Calculated properties

We ran DFT-PBEsol on the point defect Al(Ga) (site 3 of 3) in Ga5InSb6 in P-4m2 (1 in 10) and found that its calculated gap between filled and empty levels is 0.000 eV. When the point defect Ge(P) (next to 4 Ga) in AlGa5P4Sb2 in Pmm2 (1 in 8) is calculated with DFT (LDA), the calculated gap between filled and empty levels is 0.000 eV.